Simulation summary

r²SCAN run on intermetallic Ni2GaSnAl (P2/c), 2/2 SL finished: density of states within about 0.4 eV of the Fermi level = 0.234 states/eV per atom
r²SCAN run on intermetallic Ta5V5Cu2 (Pmma), 2/2 SL finished: density of states within about 0.4 eV of the Fermi level = 1.123 states/eV per atom
vdW-DF2 run on intermetallic TiCoCu (Cmcm) finished: density of states within about 0.4 eV of the Fermi level = 0.552 states/eV per atom
PBEsol run on In2SbAs (P4/mmm), 1/1 SL finished: density of states within about 0.4 eV of the Fermi level = 0.550 states/eV per atom
mBEEF run on NbMoAs2 (niobium molybdenum arsenide) (Pc), 2/2 SL finished: density of states within about 0.4 eV of the Fermi level = 0.502 states/eV per atom
r²SCAN run on AlInSe2 (P4/mmm), 1 + 1 superlattice finished: density of states within about 0.4 eV of the Fermi level = 0.410 states/eV per atom
r²SCAN run on Ti2Co2SiGe (Pmc21), 4/4 SL finished: density of states within about 0.4 eV of the Fermi level = 0.707 states/eV per atom
r²SCAN+SOC run on In3Ga3As2Sb4 (C222), 1 + 1 superlattice finished: density of states within about 0.4 eV of the Fermi level = 0.374 states/eV per atom
LAK run on intermetallic CrWNi6 (P4/mmm), 1/1 SL finished: density of states within about 0.4 eV of the Fermi level = 1.390 states/eV per atom
r²SCAN+SOC run on HfTiInAl (P4mm) finished: density of states within about 0.4 eV of the Fermi level = 0.705 states/eV per atom
v2-sregTM run on Ni3HgAlGa (Pmmm), 1 + 1 superlattice finished: density of states within about 0.4 eV of the Fermi level = 0.477 states/eV per atom
PBEsol run on NbAu4Ag (P4/mmm) finished: density of states within about 0.4 eV of the Fermi level = 0.468 states/eV per atom
PBEsol run on L12 PtNi3 (Pm-3m) finished: density of states within about 0.4 eV of the Fermi level = 1.531 states/eV per atom, spin polarisation near the Fermi level = -48.76 %, largest spin moment on one atom = 0.681 μB, magnetocrystalline anisotropy (positive for an easy axis) = 0.000 meV/atom, magnetocrystalline anisotropy per volume (positive for an easy axis) = 0.000 MJ/m³, orbital moment of the most magnetic element = 0.024 μB
MS2 run on intermetallic PdRhAl4 (P4/mmm), 1/1 SL finished: density of states within about 0.4 eV of the Fermi level = 0.444 states/eV per atom
r²SCAN run on Co3Ru3Al5Ge (cobalt ruthenium aluminum germanide) (Cmmm), 2/2 SL finished: density of states within about 0.4 eV of the Fermi level = 0.497 states/eV per atom, spin polarisation near the Fermi level = 8.58 %, largest spin moment on one atom = 0.488 μB
vdW-DF3-opt2 run on Ti2Ta2GeSi (P4mm) finished: density of states within about 0.4 eV of the Fermi level = 0.619 states/eV per atom
r²SCAN run on intermetallic Nb2Mo4Co3Ru3 (Pmm2), 2/2 SL finished: density of states within about 0.4 eV of the Fermi level = 0.946 states/eV per atom, spin polarisation near the Fermi level = -15.24 %, largest spin moment on one atom = 1.350 μB
HSE06 run on BaSi2 (P6/mmm) finished: density of states within about 0.4 eV of the Fermi level = 0.435 states/eV per atom
HSE06 run on intermetallic TaMo2 (Fd-3m) finished: density of states within about 0.4 eV of the Fermi level = 0.697 states/eV per atom
HSE06 run on AgAuCu2Co2Sn2 (Pmmm), 2/2 SL (remark: doubtful: the cell isn't fully relaxed) finished: density of states within about 0.4 eV of the Fermi level = 0.244 states/eV per atom, spin polarisation near the Fermi level = -12.34 %, largest spin moment on one atom = 2.093 μB
rev-vdW-DF2 run on NbVSe4 (niobium vanadium selenide) (R3m), 2/2 SL finished: density of states within about 0.4 eV of the Fermi level = 0.608 states/eV per atom, spin polarisation near the Fermi level = -2.72 %, largest spin moment on one atom = 0.759 μB
PBEsol run on intermetallic SrAu2Sn2 (P4/nmm) finished: density of states within about 0.4 eV of the Fermi level = 0.413 states/eV per atom
MN15-L run on CoB (Pnma) (remark: doubtful: the average over energy may be far from the value at the Fermi level itself, and can even change the other way) finished: density of states within about 0.4 eV of the Fermi level = 0.328 states/eV per atom
vdW-DF-C09 run on intermetallic LaCuHg2 (Cmcm) finished: density of states within about 0.4 eV of the Fermi level = 0.653 states/eV per atom
LDA run on molybdenum finished: density of states within about 0.4 eV of the Fermi level = 0.670 states/eV per atom, shear modulus (Hill average) = 131.1 GPa, Young's modulus (Hill average) = 341.7 GPa, elastic constant C11 = 512.0 GPa, elastic constant C12 = 179.0 GPa, elastic constant C44 = 111.6 GPa [observed: shear modulus 125 GPa (bcc, polycrystal), Young's modulus 320 GPa (bcc, 293 K), C11 463.7 GPa (bcc, 298 K), C12 179 GPa (single crystal), C44 109 GPa (bcc, single crystal, 300 K)]
BEEF-vdW run on U2SbAsSe2 (P21/m), 2/2 SL finished: density of states within about 0.4 eV of the Fermi level = 1.491 states/eV per atom, spin polarisation near the Fermi level = 82.28 %, largest spin moment on one atom = 2.476 μB
HSE06 run on dinickel boride (I4/mcm) finished: density of states within about 0.4 eV of the Fermi level = 0.372 states/eV per atom
BLYP run on Cr4BC (P4/nbm), 1/1 SL finished: density of states within about 0.4 eV of the Fermi level = 0.844 states/eV per atom
r²SCAN+rVV10 run on MnNiS2 (manganese nickel sulfide) (P-4m2) finished: density of states within about 0.4 eV of the Fermi level = 0.600 states/eV per atom
r²SCAN+SOC run on Ti3S (titanium sulfide) (Cmcm) finished: density of states within about 0.4 eV of the Fermi level = 0.738 states/eV per atom
LDA+SOC run on Pd2B (palladium boride) (Pnnm) finished: density of states within about 0.4 eV of the Fermi level = 0.274 states/eV per atom
r²SCAN run on SrNiRuSi2 (strontium nickel ruthenium silicide) (I-4m2) finished: density of states within about 0.4 eV of the Fermi level = 0.396 states/eV per atom